Formula	Space group	Case	Theory	Remark	Valence band maximum below the vacuum level [eV]
YBO2Se(100)	Cmc2_1	8.4 Å thick film	DFT-LDA	-	5.27
Rb2TeO2F4(110)	C2/m	5.2 Å thick film	HSE06 hybrid DFT	-	6.61
ordered Mg0.5Zn0.5O(100)	P4/nmm	9.0 Å thick film	HISS	-	6.03
In2MnTeO8(010)	Cmmm	10.4 Å thick film	GGA-PBEsol	-	6.77
SrCaNI(11-20)	R-3m	3.9 Å thick film	r2SCAN meta-GGA	-	3.15
InBiTe	Pnma	(010) surface, 6.7 Å film	r2SCAN meta-GGA	-	4.49
RbCrVCl6	-	film with its surfaces parallel to the (11-20) planes, thickness ≈ 9 Å, F substituted for the outermost Cl	r2SCAN meta-GGA	doubtful: the cells may differ in a second way, such as a distortion that only some of them made, so their differences needn't come from the stated change	4.45
Fr2PdH6	Fm-3m	(110) surface, 9.6 Å film	GGA-PBEsol	-	4.95
PtTeCl2	-	neutral tellurium vacancy defect in a sheet, simulation box of 32 atoms	HISS	doubtful	7.80
pyrite-type MgTe2	Pa-3	(110) surface, 12.4 Å film	DFT-LDA	-	5.01
ordered Cd0.5Zn0.5S(100)	P-4m2	13.8 Å thick film	HSE06 hybrid DFT	-	6.58
WSi2O6(001)	C2/c	4.8 Å thick film	HSE06 hybrid DFT	-	5.87
ordered Sr0.5Ca0.5O2(010)	C2/m	4.7 Å thick film	r2SCAN+D4	-	3.91
Cs2AsF5(100)	I4mm	16.5 Å thick film	MS-PBEl	-	6.04
Pb3SnSe4(100)	I4/mmm	12.1 Å thick film	HISS	-	4.60
Y4N2STe2	C2/m	(010) surface, 7.9 Å film	GGA-PBEsol	-	4.28
Ge2AlTaO6	-	atomically thin sheet	r2SCAN meta-GGA	-	6.16
ZnBi2O4(010)	C2/m	8.5 Å thick film	HSE06 hybrid DFT	-	5.85
ZrS2I2	C2/m	atomically thin sheet, number of layers: 1	HISS+SOC	-	6.94
bismuth selenide (Bi2Se3)	P2_1/m	(100) surface, 7.2 Å thick film	HSE06 hybrid DFT	-	6.04
MgSbSe2I(010)	C2/m	6.1 Å thick film	HSE06 hybrid DFT	-	5.57
Sn2SSe3	Pmn21	sheet, 2 layers	r2SCAN+D3(BJ)	doubtful	6.25
BaMgO2(001)	Pnma	18.0 Å thick film	HSE06 hybrid DFT	-	5.69
Ga2AsBi(110)	I-42d	10.6 Å thick film	HSE12s+SOC	-	4.58
TlAsSe3(100)	P2_1	19.1 Å thick film	GGA-PBEsol	-	4.71
ScSiSe3	R-3	atomically thin sheet, number of layers: 1	rMS-RPBEl	-	6.22
ordered GaAs0.8Sb0.2(100)	I-4m2	4.1 Å thick film	HISS	-	5.44
In4N3As	P3m1	(11-20) surface, 7.3 Å film	GGA-PBEsol	-	4.86
LuScS2Br2	-	neutral lutetium antisite on the scandium site in a sheet, simulation box of 36 atoms	r2SCAN+D3(BJ)	doubtful	7.05
GaAl2N2P(11-20)	P3m1	10.0 Å thick film	DFT-LDA	-	4.68
MgHN	Ama2	(110) surface, 8.8 Å film	HISS	-	5.71
Cd2HgTe3	-	film with its surfaces parallel to the (100) planes, ~14 Å slab cut parallel to the {11-20} planes of the hexagonal parent structure	GGA-PBEsol	-	5.14